compound; space group; system; theory; remark; result
diamond-cubic germanium; -; Ir on a lattice site; HSE06; "an unsure finite-size correction; this method missed its lab check on levels"; zero phonon line (hole capture at charge -1) 0.40 eV
HfZrO4 (HZO); Cmmm; Sc-on-Hf substitution; r2SCAN with HSE06 band edges + a polaron self-interaction correction; this method missed its lab check on levels; "zero phonon line (electron capture at charge 0) 4.68 eV; relaxation energy (electron capture at charge 0) 1.27 eV; mean phonon energy (electron capture at charge 0) 51 meV; lower bound on the Huang Rhys factor (electron capture at charge 0) 24.8; classical barrier to nonradiative capture (electron capture at charge 0) 2.28 eV; emission width at 300 K (electron capture at charge 0) 0.69 eV"
rhombohedral YOF; R-3m; Na on Y's site; r2SCAN with HSE06 band edges; a charge may not be stable; "zero phonon line (electron capture at charge -1) 4.93 eV; relaxation energy (electron capture at charge -1) 1.17 eV; mean phonon energy (electron capture at charge -1) 47 meV; lower bound on the Huang Rhys factor (electron capture at charge -1) 24.8; classical barrier to nonradiative capture (electron capture at charge -1) 3.03 eV; emission width at 300 K (electron capture at charge -1) 0.65 eV"
ferroelectric lithium tantalate; -; Sn-on-Ta substitution; r2SCAN with HSE06 band edges + a polaron self-interaction correction; this method missed its lab check on levels; "zero phonon line (electron capture at charge 0) 4.24 eV; relaxation energy (electron capture at charge 0) 1.38 eV; mean phonon energy (electron capture at charge 0) 54 meV; lower bound on the Huang Rhys factor (electron capture at charge 0) 25.5; classical barrier to nonradiative capture (electron capture at charge 0) 1.47 eV; emission width at 300 K (electron capture at charge 0) 0.73 eV"
YAG (YAG); Ia-3d; interstitial Ta; r2SCAN with HSE06 band edges; "a lower state may be missing; an unsure finite-size correction"; "zero phonon line (electron capture at charge +5) 3.31 eV; relaxation energy (electron capture at charge +5) 1.06 eV; mean phonon energy (electron capture at charge +5) 75 meV; lower bound on the Huang Rhys factor (electron capture at charge +5) 14.1; classical barrier to nonradiative capture (electron capture at charge +5) 1.19 eV; emission width at 300 K (electron capture at charge +5) 0.70 eV"
rutile tin dioxide; P4_2/mnm; N-on-O substitution; r2SCAN with HSE06 band edges; this method missed its lab check on levels; "zero phonon line (hole capture at charge -1) 2.59 eV; relaxation energy (hole capture at charge -1) 0.89 eV; mean phonon energy (hole capture at charge -1) 54 meV; lower bound on the Huang Rhys factor (hole capture at charge -1) 16.6; classical barrier to nonradiative capture (hole capture at charge -1) 0.81 eV; emission width at 300 K (hole capture at charge -1) 0.58 eV"
zinc-blende BP; F-43m; W on B's site; DD-RSH-CAM; -; "zero phonon line (electron capture at charge +1) 1.11 eV; relaxation energy (electron capture at charge +1) 0.12 eV; mean phonon energy (electron capture at charge +1) 66 meV; lower bound on the Huang Rhys factor (electron capture at charge +1) 1.9; classical barrier to nonradiative capture (electron capture at charge +1) 1.97 eV; emission peak if radiative (electron capture at charge +1) 0.99 eV"
YAl3N4; Cm; Mg-on-Y substitution, ordered phase of the alloy; r2SCAN with HSE06 band edges; this method missed its lab check on levels; "zero phonon line (electron capture at charge 0) 2.53 eV; relaxation energy (electron capture at charge 0) 0.67 eV; mean phonon energy (electron capture at charge 0) 67 meV; lower bound on the Huang Rhys factor (electron capture at charge 0) 9.9; classical barrier to nonradiative capture (electron capture at charge 0) 1.30 eV; emission width at 300 K (electron capture at charge 0) 0.54 eV"
alpha-alumina; R-3c; Ta-on-Al substitution; r2SCAN with HSE06 band edges; -; "zero phonon line (hole capture at charge +1) 4.52 eV; relaxation energy (hole capture at charge +1) 1.10 eV; mean phonon energy (hole capture at charge +1) 92 meV; lower bound on the Huang Rhys factor (hole capture at charge +1) 11.9; classical barrier to nonradiative capture (hole capture at charge +1) 2.67 eV; emission width at 300 K (hole capture at charge +1) 0.77 eV"
InAl7N8; Cm; Fe on In's site, an ordered alloy; r2SCAN with HSE06 band edges; this method missed its lab check on levels; "zero phonon line (electron capture at charge +1) 3.64 eV; relaxation energy (electron capture at charge +1) 0.59 eV; mean phonon energy (electron capture at charge +1) 84 meV; lower bound on the Huang Rhys factor (electron capture at charge +1) 7.0; classical barrier to nonradiative capture (electron capture at charge +1) 3.97 eV; emission width at 300 K (electron capture at charge +1) 0.54 eV"
2H-MoSe2; P63/mmc; F on Se's site; r2SCAN+rVV10 with HSE06 band edges; this method missed its lab check on levels; "zero phonon line (hole capture at charge 0) 0.79 eV; relaxation energy (hole capture at charge 0) 0.37 eV; mean phonon energy (hole capture at charge 0) 20 meV; lower bound on the Huang Rhys factor (hole capture at charge 0) 18.2; classical barrier to nonradiative capture (hole capture at charge 0) 0.12 eV; emission width at 300 K (hole capture at charge 0) 0.33 eV"
2H-WS2; P63/mmc; In on W's site; DD-RSH-CAM; this method missed its lab check on levels; "zero phonon line (electron capture at charge 0) 1.20 eV; relaxation energy (electron capture at charge 0) 0.06 eV; emission peak if radiative (electron capture at charge 0) 1.14 eV; emission width at 300 K (electron capture at charge 0) 0.13 eV"
Al7BN8; Cm; interstitial As, ordered phase of the alloy; r2SCAN with HSE06 band edges; a lower state may be missing; "zero phonon line (electron capture at charge +2) 2.57 eV; relaxation energy (electron capture at charge +2) 0.90 eV; mean phonon energy (electron capture at charge +2) 88 meV; classical barrier to nonradiative capture (electron capture at charge +2) 0.77 eV; emission width at 300 K (electron capture at charge +2) 0.69 eV"
2H-tungsten diselenide; P6_3/mmc; Be-on-W substitution; r2SCAN+rVV10 with HSE06 band edges; a lower state may be missing; zero phonon line (hole capture at charge -2) 0.97 eV
quartz-type germanium dioxide; -; Fe-on-Ge substitution; HSE06; this method missed its lab check on levels; "zero phonon line (electron capture at charge 0) 3.40 eV; relaxation energy (electron capture at charge 0) 1.35 eV; mean phonon energy (electron capture at charge 0) 90 meV; classical barrier to nonradiative capture (electron capture at charge 0) 0.78 eV; emission peak if radiative (electron capture at charge 0) 2.05 eV; emission width at 300 K (electron capture at charge 0) 0.85 eV"
ZnInGaO4 (indium gallium zinc oxide); R3m; Be-on-Ga substitution; r2SCAN with HSE06 band edges + a polaron self-interaction correction; this method missed its lab check on levels; "zero phonon line (electron capture at charge 0) 1.53 eV; relaxation energy (electron capture at charge 0) 0.88 eV; mean phonon energy (electron capture at charge 0) 50 meV; lower bound on the Huang Rhys factor (electron capture at charge 0) 17.6; classical barrier to nonradiative capture (electron capture at charge 0) 0.12 eV; emission width at 300 K (electron capture at charge 0) 0.57 eV"